Simulation summary

amorphous indium gallium zinc oxide with an atomic ratio of In:Ga:Zn = 4:2:3, O atom (bonded to 3 In; to 4 In without the defect; 2.94 Å from the defect) at interstitial H (charge -1; as a hydroxyl; nearest metals In at 2.6 Å, In at 2.8 Å, Zn at 2.8 Å, In at 2.9 Å and Zn at 3.0 Å) by r2SCAN (remark: such values missed their lab check; a learned potential made the glass; it may ionize in a larger cell; metals trap two of the electrons, and in HSE06 such forms are almost never as stable as charge +1; the sign means little, as η is near 1) => quadrupole coupling C_Q of ¹⁷O 4.67 MHz, field-gradient asymmetry η 0.98
amorphous InGaZnO4, O atom (bonded to 2 Ga and 1 Zn at 1.83 to 2.02 Å), defect-free, quenched sample 4 by HSE06 on r²SCAN geometries (remark: such values missed their lab check; a learned potential made the glass) => quadrupole coupling C_Q of ¹⁷O 6.27 MHz
amorphous indium gallium zinc oxide with an atomic ratio of In:Ga:Zn = 5:1:6, O atom (bonded to 2 In, 1 Ga and 1 Zn; 2.55 Å from the defect) at an O vacancy (charge +2; the missing O was bonded to 3 In and 1 Zn; nearest metals In at 2.4 Å, In at 2.5 Å, Zn at 2.7 Å, In at 2.9 Å and Zn at 3.1 Å) by HSE06 on r²SCAN geometries (remark: such values missed their lab check; a learned potential made the glass) => quadrupole coupling C_Q of ¹⁷O -2.63 MHz
amorphous indium gallium zinc oxide with an atomic ratio of In:Ga:Zn = 1:3:2, O atom (bonded to 2 Ga and 1 Zn; 3.10 Å from the defect) at an O vacancy holding one H (charge -1; as H on metal; the missing O was bonded to 2 Ga and 1 Zn; nearest metals Zn at 1.2 Å, Ga at 1.8 Å, Ga at 2.2 Å, Zn at 3.1 Å and Zn at 3.6 Å) by r2SCAN (remark: such values missed their lab check; a learned potential made the glass; metals trap two of the electrons, and in HSE06 such forms are almost never as stable as charge +1; includes a lasting rearrangement of the glass) => quadrupole coupling C_Q of ¹⁷O 4.04 MHz, field-gradient asymmetry η 0.12